First-principles data

formula; system; theory; remark; log₁₀ of the net reaction rate per surface site (s⁻¹) at 150 °C, side reactions ignored; log₁₀ of the net reaction rate per surface site (s⁻¹) at 250 °C, side reactions ignored; log₁₀ of the net reaction rate per surface site (s⁻¹) at 350 °C, side reactions ignored
a-HfO2 (6.7 OH/nm²); "reaction [C7H17NO2Si]H* + Hf(NMe2)4 → [C7H17NO2Si]Hf(NMe2)3* + HNMe2 (Hf(NMe2)4 = tetrakis(dimethylamido)hafnium) at a full inhibitor layer of (3-aminopropyl)triethoxysilane (bound by APTES + H* → SiC7H18NO2* + C2H6O; 1.7 per nm²), at a gas pressure of 10 Pa, in a 1.19 nm² simulation cell"; transition-state theory on r²SCAN+rVV10; "not checked against measurements; one patch of a glass that a learned potential made; with estimated vibrations"; -1.1; -2.3; -3.1